Calculated properties

thermal CoSi₂ ALD cycle Co(iPr-DAD)2/purge/Si₃H₈/purge on Co/Si-terminated CoSi₂(110), doses: 10 Pa for 2 s then 100 Pa for 10 s, with 5 s purges, iPr-dad: 1,4-diisopropyl-1,4-diazabutadiene; a mean-field microkinetic model on RPBE//rev-vdW-DF2 (worse than guessing on published processes) (remark: this model missed its lab check; the model has no sink for the precursor's carbon, so any that stays limits growth; no growth of CoSi2; that may be false, as this functional puts deposition too far uphill; not yet steady); net growth per cycle (GPC) of Co at 100 °C 0.00 atoms/nm²; net growth per cycle (GPC) of Si at 100 °C 0.0089 atoms/nm²